According to r2SCAN+rVV10, Sb3AsS6 (space group Cmc21) has a number of 5s electrons per antimony atom in filled states of 1.8, an antimony 5s band centre (filled states only, valence band top at zero) of -8.18 eV, a number of 5p electrons per antimony atom in filled states of 2.4, a number of 4s electrons per arsenic atom in filled states of 1.8, an arsenic 4s band centre (filled states only, valence band top at zero) of -10.26 eV and a number of 4p electrons per arsenic atom in filled states of 2.7.
According to r²SCAN, Nb2CuGa3 (space group P63/mmc) has a number of 4d electrons per niobium atom in filled states of 4.3, a centroid of the occupied Nb 4d PDOS (E_F = 0) of -2.11 eV, a number of 3d electrons per copper atom in filled states of 9.7, a centroid of the occupied Cu 3d PDOS (E_F = 0) of -3.86 eV, a number of 4s electrons per gallium atom in filled states of 0.9 and a centroid of the occupied Ga 4s PDOS (E_F = 0) of -7.87 eV.